First-principles data

| compound | symmetry | case | method | remark | total-energy difference E − E(ordered R-3m) [meV atom⁻¹] |
|---|---|---|---|---|---|
| CoCu | Imma | - | DFT-PBE | doubtful: it includes the strain energy of another functional's geometry | 14.05 |
| RhCo | P4/mmm | - | DFT-PBE | doubtful: it includes the strain energy of another functional's geometry | 32.65 |
| MgAl | P4/mmm | - | DFT (LDA) | doubtful: it includes the strain energy of another functional's geometry | -33.19 |
| CoPd | Imma | - | PET-OMat-S (machine-learned potential) | - | -12.89 |
| MgZnO2 | P4/mmm | - | DFT (LDA) | - | -4.421 |
| FeCoSi4 | Imma | - | revPBE | doubtful: it includes the strain energy of another functional's geometry | 1.939 |
| ordered Mg0.5Zn0.5Se | P4/mmm | - | DFT (LDA) | - | -8.050 |
| LiNiO2 | Imma | - | PET-OMat-S (machine-learned potential) | - | 15.18 |
| CaMg | Imma | - | MS2 | doubtful: it includes the strain energy of another functional's geometry | -31.58 |
| PdAu | Imma | - | MACE-MPA-0 (machine-learned potential) | - | -9.917 |
| PdNi | Imma | - | DFT-PBE | doubtful: it includes the strain energy of another functional's geometry | -9.904 |
| CoFe | Fd-3m | - | MACE-MPA-0 (machine-learned potential) | - | -0.293 |
| ordered Sc0.5Ga0.5N | P4/mmm | - | PET-OMAD-S (machine-learned potential) | - | 58.95 |
| WRu | P4/mmm | - | MACE-MPA-0 (machine-learned potential) | - | -114.9 |
| LiGaO2 | Imma | - | MS2 | doubtful: it includes the strain energy of another functional's geometry | 95.37 |
| ordered Sc0.5In0.5N | Fd-3m | - | DFT (LDA) | doubtful: it includes the strain energy of another functional's geometry | 4.115 |
| ordered SnS0.5Se0.5 | P4/mmm | - | DFT-PBE | - | 9.580 |
| Zr2CN | Fd-3m | - | LAK | doubtful: it includes the strain energy of another functional's geometry | 0.220 |
| AgIn | C2/m | - | DFT-r2SCAN | doubtful | -5.998 |
| AuAg | Fd-3m | - | PET-OMat-S (machine-learned potential) | - | 0.129 |
| L10 PtPd | - | - | PET-MAD-S 1.6 (machine-learned potential) | - | 20.37 |
| NiFe | Fd-3m | - | EAM (force field) | - | 6.843 |
| ordered Ba0.5Sr0.5O | R-3m | P2/m site ordering | SevenNet-0 (machine-learned potential) | - | 0.000 |
| Nb2CN | Fd-3m | - | WC | doubtful: it includes the strain energy of another functional's geometry | 3.869 |